Computed values

compound & symmetry & case & theory & result \\
\hline
Cs2LaLuS4 & P-3m1 & neutral H interstitial, 32-atom cell & DFT-r2SCAN & largest shift of a host atom 0.099 Å \\
cubic Hf6Zr2N & Fm-3m, No. 225 & neutral vacancy on the Zr sublattice (VZr), 36-atom cell & DFT-PBEsol & density of states within about 0.4 eV of the Fermi level 1.029 states/eV per atom \\